DFT-PBE gives a (10-10)-oriented Ga6AsP2Sb3 surface in P31m (18.7-Å-thick slab) an electron affinity χ of 4.2 eV.

DFT (LDA) gives the (010) surface of YSc2In2N5 in Imm2 (6.9 Å film) an electron affinity χ of 3.4 eV.

PBE+D3(BJ) gives a (10-10)-oriented slab of BaCl2 (thickness ≈ 14 Å, Br substituted for the outermost Cl) an electron affinity χ of 2.4 eV.

rev-vdW-DF2 predicts that a free-standing 2D crystal of ordered W0.5Mo0.5Se0.5Te1.5 in Pm (N = 3 layers) (remark: doubtful) has an electron affinity χ of 4.6 eV.

DFT-PBE gives a (10-10)-oriented ordered Mg0.5Zn0.5O surface in R-3m (3.5-Å-thick slab) an electron affinity χ of 4.1 eV.

DFT-PBE predicts that a (11-20)-oriented slab of Al4C2Si (~7 Å thick, indexed on the ordered crystal's axes) has an electron affinity χ of 3.8 eV.

vdW-DF-C09 gives a (11-20)-oriented Al2NP surface in P3m1 (3.4-Å-thick slab) an electron affinity χ of 3.0 eV.

DFT-PBE gives a free-standing 2D crystal of HfSSe in P3m1 (N = 5 layers) (remark: doubtful) an electron affinity χ of 5.5 eV.

DFT-PBEsol predicts that a (1 0 0)-oriented CuKS2 surface in Cmcm (5.4-Å-thick slab) has an electron affinity χ of 3.6 eV.

DFT-r2SCAN gives a (11-20)-oriented ordered GaP0.5As0.25Sb0.25 surface in R3m (6.1-Å-thick slab) an electron affinity χ of 4.8 eV.

DFT (LDA) predicts that a (1 1 0)-oriented ordered Mg0.75Zn0.25O surface in P4/mmm (10.6-Å-thick slab) has an electron affinity χ of 2.7 eV.

DFT-r2SCAN predicts that the (100) surface of Sc3In2GaN6 in C2/m (9.7 Å film) has an electron affinity χ of 4.1 eV.

DFT (LDA) gives a (0001)-oriented alpha-quartz GeO2 surface (5.6-Å-thick slab) an electron affinity χ of 6.2 eV.

DFT-PBE gives a (110) film of InAs (about 13 Å thick, with P for the outermost As) an electron affinity χ of 4.5 eV.

AM05 gives a (0 1 0)-oriented β-NaFeO2-type MgSiN2 surface (12.9-Å-thick slab) an electron affinity χ of 2.2 eV.

DFT (LDA) gives a free-standing 2D crystal of GeSb2SeTe3 in R3m (1 ML) (remark: doubtful) an electron affinity χ of 5.2 eV.